Calculated properties

Q: What does r²SCAN on r²SCAN+rVV10 geometries give for a surface Hf atom (bonded to 6 O, and to Cl of the adsorbate; 1.4 Å below the adsorbate-free surface's top heavy atom) beside reacted HCl (split into Cl (on Hf) and H (on O)) on amorphous HfO2 bearing 6.7 OH groups per square nanometer (adsorbed at a surface density of 0.84 × 10¹⁴ per cm²) (remark: one small patch, and a learned potential made the glass; other products may be lower)?
A: The Bader charge of Hf (ground state) is 2.65 e and the Bader charge of Hf (with the core hole, counting its charge) is 2.78 e.